Simulation summary

HSE06 predicts that the Si-N pair (Si<sub>Hf</sub>–N<sub>O</sub>) in ferroelectric orthorhombic hafnia (charge 0, spin 1/2, on the O site with 3 Hf at a mean 2.10 Å, about C1 symmetry, nucleus: Hf with 6 O at 2.10 to 2.22 Å and 1 N at 2.24 Å, 2.24 Å from the atom with the most spin) (remark: this charge is never the stable one; the electron may be partly the host's own; the isotropic part lacks core polarization) has an A<sub>iso</sub>(¹⁷⁷Hf) of -21.4 MHz and an axial part (A∥ − A<sub>iso</sub>)/2 of the ¹⁷⁷Hf hyperfine tensor of -0.67 MHz.